Calculated properties

Mg2Ni3In2 (R3m)
functional: r2SCAN
spectral extent of optical hyperbolicity: 0.00 eV
average interband ε₂ between 800 and 2500 nm: 35

tetragonal AuSn (No. 139)
functional: r2SCAN
spectral extent of optical hyperbolicity: 0.00 eV
average interband ε₂ between 800 and 2500 nm: 49